Computed values

With HSE06, we obtain for the (010) BaBi2B4O10 surface (P21/c) (outermost layer half a plane of O, subsurface O, BaBO2, B, BO, Bi, O, Bi, BO, 2 O, 2 O, BO, Bi, O, Bi, BO, B, BaBO2, O and 4 O, from the bulk band edges) an ionization energy of 7.05 eV. With HSE06, we obtain for the (001) Ba2GeS4 surface (Pnma) (outermost layer Ba, subsurface 2 S, from the bulk band edges) an ionization energy of 5.15 eV. With r2SCAN, we obtain for the (101) surface of Ag2GaBSe4 (I-4) (ending in Se over Ga, from the bulk band edges) an ionization energy of 5.60 eV. Calculations on the (010) surface of ZnB3O4(OH)3 (P21/c) (ending in B over OH, from the bulk band edges) with r2SCAN yield an ionization energy of 7.26 eV. With r²SCAN+rVV10, we obtain for the (100) CsAl(NH2)4 surface (P4/n) (outermost layer H, subsurface NH, from the bulk band edges) an ionization energy of 4.34 eV. With r2SCAN, we obtain for the (001) BaSrTa2O7 surface (Immm) (outermost layer Ba, subsurface 2 O, from the bulk band edges) an ionization energy of 4.43 eV. Calculations on the (0001) surface of Cs6K3AlSb4 (P63/mmc) (ending in half a plane of Cs over K3AlSb3, from the bulk band edges) with HSE06 yield an ionization energy of 2.30 eV. Calculations on the (001) Sr5W3O14 surface (Cc) (outermost layer Sr, subsurface Sr and O, from the bulk band edges) with HSE06 yield an ionization energy of 4.60 eV. With r²SCAN+rVV10, we obtain for the (001) Tl2Te3 surface (C2/c) (outermost layer half a plane of Te, subsurface Te and Tl, from the bulk band edges) an ionization energy of 4.76 eV. With r²SCAN+rVV10, we obtain for the (100) Tl6SCl4 surface (P4/mnc) (outermost layer half a plane of Tl2S, subsurface Tl, from the bulk band edges) an ionization energy of 4.81 eV. With r²SCAN+rVV10, we obtain for the (100) MgHg2Cd2Se5 surface (I-4m2) (outermost layer MgHg2Cd2Se5, subsurface MgHg2Cd2Se5, from the bulk band edges) an ionization energy of 5.76 eV. With r2SCAN, we obtain for the (110) facet of iron pyrite (FeS2) (outermost layer S, subsurface Fe2S2, from the bulk band edges) an ionization energy of 5.67 eV. With r²SCAN+U, we obtain for the (10-12) surface of BaMgNiF6 (P-31c) (ending in 4 F over MgNi, from the bulk band edges) an ionization energy of 7.56 eV. Calculations on the (011) BiPS4 surface (Ibca) (outermost layer 2 S, subsurface BiS3, from the bulk band edges) with HSE06 yield an ionization energy of 6.62 eV. With HSE06, we obtain for the (001) LaAgOS surface (P4/nmm) (outermost layer half a plane of Ag, subsurface S, from the bulk band edges) an ionization energy of 5.68 eV. Calculations on the (001) stannite Cu2CdSnTe4 surface (outermost layer half a plane of Cu, subsurface 2 Te, from the bulk band edges) with r²SCAN+rVV10 yield an ionization energy of 4.67 eV.